Computed values

Compound & Theory & Remark & ΔE$_{f}$ (vs. Al(s), CH$_{4}$(g), H$_{2}$(g)) [eV] \\
\hline
Al(CH2CHCH2)(C2H5) adsorbed on Al/Rh-terminated RhAl(110) & optB88-vdW//rev-vdW-DF2 & the same calculation in rev-vdW-DF2 missed its lab check; a bond is so stretched that an adsorbate may be little more than its pieces & 2.27 \\